{"formula": "hydroxylated monoclinic HfO2 (-111) facet with 2.3 terminal OH and 2.3 μ-OH groups per nm²", "case": "surface O atom (bonded to H and Hf, and to Hf of the adsorbate; donating an H bond to O; 0.3 Å above the adsorbate-free surface's top heavy atom) beside intact adsorbed Hf(OMe)4, areal coverage of 0.76 per square nanometer", "xc": "HSE06 ΔSCF on r²SCAN+rVV10 geometries", "remark": "its lab check passed, but had no case like this; a bond of the surface opens", "O 1s core-level binding energy (CLBE, from the surface's pre-adsorption vacuum level, aligned to one measured peak) [eV]": 536.54, "ΔEB(O 1s) relative to the substrate line [eV]": 1.35}
{"formula": "indium gallium zinc oxide", "sg": "R3m, #160", "case": "Re(Ga)", "xc": "DFT-HSE06", "FWHM at 300 K of the luminescence from electron capture by a centre of charge +3 [eV]": 0.69}
{"formula": "gas-phase reaction [Ta(NH2)5]2 → 2 Ta(NH2)5", "xc": "a collision-limit estimate on ωB97M(2)//PBE0-D3(BJ)", "remark": "not checked against measurements", "log10 of an upper bound on the high-pressure rate constant in s⁻¹ at 200 °C": 4.9, "log10 of an upper bound on the high-pressure rate constant in s⁻¹ at 300 °C": 7.8, "log10 of an upper bound on the high-pressure rate constant in s⁻¹ at 400 °C": 9.7}
{"formula": "the reaction Al(Me-amd)Cl* → AlCl* + Me-amd* on Al/Rh-terminated RhAl(110)", "case": "Me-amd: N,N'-dimethylacetamidinate", "xc": "harmonic transition-state theory on rev-vdW-DF2", "remark": "this method missed its lab check on barriers", "log10 k_fwd (s⁻¹) at 200 °C": 8.2, "log10 k_fwd (s⁻¹) at 300 °C": 8.8, "log10 k_fwd (s⁻¹) at 400 °C": 9.3, "log10 kb (s⁻¹ per site, unit coverages) at 300 °C": 11.1}
{"formula": "amorphous indium gallium zinc oxide with an atomic ratio of In:Ga:Zn = 3:2:1", "case": "In atom (bonded to 5 O at 2.09 to 2.21 Å), pristine structure from quench run 2", "xc": "r²SCAN with semicore states", "remark": "such values missed their lab check, which had only other elements; a learned potential made the glass; the sign means little, as η is near 1", "¹¹⁵In NQCC (C_Q) [MHz]": 266}
{"formula": "the reaction CH2CO* → CH2* + CO* on Mo(321)", "xc": "RPBE//rev-vdW-DF2", "activation energy from the adsorbed reactant [eV]": 0.79, "transition-state energy relative to the gas-phase reactant [eV]": -1.14}
{"formula": "baddeleyite (zirconium dioxide)", "case": "Co(Zr), best-case growth conditions for incorporation, μ_Co = -1.77 eV and μ_Zr = -9.04 eV with the elemental standard states as zero", "xc": "r²SCAN with HSE06 band edges", "remark": "not checked against measurements", "energy of formation for net charge +3 with the electron chemical potential at the VBM [eV]": 0.60, "energy of formation for net charge +2 with the electron chemical potential at the VBM [eV]": 0.90, "energy of formation for net charge +1 with the electron chemical potential at the VBM [eV]": 1.78, "energy of formation for net charge 0 with the electron chemical potential at the VBM [eV]": 2.73, "energy of formation for net charge -1 with the electron chemical potential at the VBM [eV]": 4.15, "energy of formation for net charge -2 with the electron chemical potential at the VBM [eV]": 6.56}
{"formula": "loss of F⁻ from MoOF2 on gas-phase electron attachment to leave neutral MoOF", "xc": "CCSD(T)//ωB97X-D3(BJ)", "remark": "not checked against measurements; some of this molecule's thresholds have a large triples correction", "thermochemical threshold Eth(0 K) [eV]": 2.16}